Computed values

formula, space group, case, method, remark, result
Li2NO2P, #36, +1% (010) biaxial strain, r2SCAN, doubtful, orientationally averaged effective hole mass (harmonic average) 5.226 m_e
ilmenite-type LiNbO3, R-3, -, vdW-DF-cx, -, orientationally averaged effective hole mass (harmonic average) 1.769 m_e
Lu3GeN3O2, Fmm2, -, PBEsol, doubtful, orientationally averaged effective hole mass (harmonic average) 0.959 m_e
HfO8Si2Zr, #71, -, PBEsol, -, orientationally averaged effective hole mass (harmonic average) 1.670 m_e
CdS2Zn, #186, +2% (10-10) biaxial strain, LDA, -, orientationally averaged effective hole mass (harmonic average) 0.377 m_e; energy difference ΔE with respect to the unstrained lattice 5.867 meV per atom; average in-plane stress (σxx + σyy)/2 (tensile > 0) 2.190 GPa
Li8O6Ti, #148, pressurized to 9 GPa, WC, -, orientationally averaged effective hole mass (harmonic average) 1.166 m_e
Ca3HfO9Zr2, #65, -, PBEsol, doubtful, orientationally averaged effective hole mass (harmonic average) 1.329 m_e
Cd4Se3Te, #8, [010]–[100] shear strain: +3.38%, vdW-DF-cx, doubtful: the gap is so narrow that the bands may be inverted, orientationally averaged effective hole mass (harmonic average) 0.103 m_e
O4Sn3Zn, #99, -, r2SCAN+D3(BJ), -, orientationally averaged effective hole mass (harmonic average) 0.844 m_e
CN2TeZn6, #31, +1.2% (100) biaxial strain, PBE, -, orientationally averaged effective hole mass (harmonic average) 0.387 m_e; energy difference ΔE with respect to the unstrained lattice 1.001 meV per atom; average in-plane stress (σxx + σyy)/2 (tensile > 0) 0.668 GPa
CuN2RbTi, #115, -, SCAN, -, orientationally averaged effective hole mass (harmonic average) 1.476 m_e
HfO2, #12, -0.8% (100) biaxial strain, GLLB-SC, doubtful, orientationally averaged effective hole mass (harmonic average) 4.810 m_e
cubic BaZrO3, Pm-3m, +1.5% uniaxial strain along [001], PBEsol, doubtful, orientationally averaged effective hole mass (harmonic average) 1.211 m_e
Bi2O6PbRu, #155, pressurized to 6 GPa, mBJ, -, orientationally averaged effective hole mass (harmonic average) 1.415 m_e; maximum local spin moment 1.517 Bohr magnetons
GeSi11, #156, -, PBEsol, doubtful: the gap is so narrow that the bands may be inverted, orientationally averaged effective hole mass (harmonic average) 0.240 m_e
sulvanite-type Cu3TaSe4, P-43m, +1.6% uniaxial strain along [111], optB88-vdW, -, orientationally averaged effective hole mass (harmonic average) 0.663 m_e; energy difference ΔE with respect to the unstrained lattice 0.781 meV per atom; σ_uniaxial (tensile > 0) 0.739 GPa